When Ca7ZnSn16O40 [Fmm2] is calculated with HSE06 hybrid DFT, the calculated energy band gap is 3.24 eV.
When ZrHf2N [P6_3/mmc, hexagonal] is calculated with HSE06 hybrid DFT, the calculated energy band gap is 0.00 eV.
We ran HSE06 hybrid DFT on orthorhombic perovskite GaPrO3 (remark: 4f levels left out) and found that its calculated energy band gap is 5.65 eV.
When Sn3Se [Pmm2, orthorhombic] is calculated with HSE06 hybrid DFT, the calculated energy band gap is 0.00 eV.